DFT results

crystal  symmetry  functional  mean atomic volume of the MLFF-optimized structure [Å³ per atom]  formation energy from a machine learning potential at its own optimized geometries [eV atom⁻¹]  ML-potential decomposition energy (negative if stable, all structures relaxed with the same potential) [meV atom⁻¹]
AcBr₂  P3̄m1  the learned potential PET-MAD, at its own relaxed structure and not DFT's  38.53  -1.912  121